DFT results

NiAuIn2 (P-3m1) / GGA-PBEsol (remark: without LO-TO splitting) / highest optical phonon frequency at Γ: 226 1/cm
La2AlSi2 (Immm, No. 71) / GGA-PBEsol / atomic volume: 22.7 A^3/atom
Rb2PtSe2 (Immm), on the lattice of Rb2PtS2 / GGA-PBEsol / softest optical mode frequency at q = 0 (negative if unstable): 47.88 1/cm
CaZnSe2 (R-3m) / SevenNet-l3i5 (machine-learned potential) / softest optical mode frequency at q = 0 (negative if unstable): 31.34 1/cm
RbScZnBr4Cl2 (C2) / LDA+U (remark: doubtful: it includes the strain energy of another functional's geometry) / mixing energy relative to RbScZnBr6 and RbScZnCl6 in the P312 structure: 0.356 meV/atom
Ga5Al3P5As3 (P3m1, No. 156), using the In5Al3P5As3 cell parameters / HSE06 / calculated direct gap Eg,dir: 1.196 eV
Nb2MnRu (Fm-3m, No. 225) / PET-OMat-S (machine-learned potential) / atomic volume: 15.4 A^3/atom
chalcostibite copper antimony disulfide (Pnma, No. 62), ε_[001] = +1%, uniaxial / PET-OMat-S (machine-learned potential) / E_strained − E_unstrained: 0.295 meV/atom / uniaxial stress σ (positive in tension): 0.448 GPa
Pb5SSe3Te (I4mm, No. 107), ε_[001] = -1.5%, uniaxial / LDA / E_strained − E_unstrained: 2.551 meV/atom / uniaxial stress σ (positive in tension): -2.067 GPa
MnIrPtAu (Pmmm, No. 47) / OFR2 (remark: doubtful: it includes the strain energy of another functional's geometry) / E_form: -0.08 eV/atom
ZrTiC (C2/m) / vdW-DF3-opt1 / E_form: -0.70 eV/atom
ErInCu4 (F-43m, No. 216), using the ErAuCu4 cell parameters / GGA-PBEsol / net magnetic moment μ: 0.45 μB per atom